DFT results

r²SCAN on HSE06 geometries predicts that Os substituting for Al in sapphire (alumina) (charge +2, spin 3/2, about C3 symmetry, nucleus: O with 3 Al at 1.92 to 2.11 Å and 1 Os at 1.96 Å, 1.96 Å from the atom with the most spin, mean of 3 alike) (remark: the sign means little, as η is near 1) has a ¹⁷O C_Q of -3.25 MHz.